Calculated properties

crystal, space group, functional, result, lab value
MoRu5Al7, P4/nmm, DFT (r2SCAN), ρ 7.34 g cm⁻³; energy above the convex hull of competing phases 51 meV atom⁻¹; cohesive energy of the solid 5.44 eV atom⁻¹; DOS at EF 0.31 per eV per atom, -
trigonal MoFe3Al2, "P-3m1, No. 164", DFT (r2SCAN), ρ 7.39 g cm⁻³; energy above the convex hull of competing phases 134 meV atom⁻¹; cohesive energy of the solid 4.57 eV atom⁻¹, -
trigonal Hf2Hg2B3, "P-3m1, No. 164", r2SCAN+rVV10, ρ 13.49 g cm⁻³; energy above the convex hull of competing phases 21 meV atom⁻¹; cohesive energy of the solid 5.53 eV atom⁻¹; DOS at EF 0.21 per eV per atom, -
AlB2-type TaB2, "P6/mmm, No. 191", r2SCAN+rVV10, ρ 12.36 g cm⁻³; energy above the convex hull of competing phases 58 meV atom⁻¹; cohesive energy of the solid 7.68 eV atom⁻¹; DOS at EF 0.31 per eV per atom, "density = 12.38 g/cm³, cohesive energy = 7.37 eV per atom (hexagonal, atomization energy from thermochemical data at 298 K)"